Calculations on a surface Hf atom (bonded to 5 O, and to F of the adsorbate; 0.9 Å below the adsorbate-free surface's top heavy atom) beside intact adsorbed WF6 on bare monoclinic HfO2(001) (coverage 0.95 per nm²) with r²SCAN+rVV10 (remark: the surface is metastable, as it has a lower form; at best metastable, as a reacted form is lower; a bond of the surface opens) yield a Hf-O bond length (min) of 1.99 Å, a maximum Hf–O bond length of 2.26 Å and a bond length between surface Hf and adsorbate F of 2.36 Å.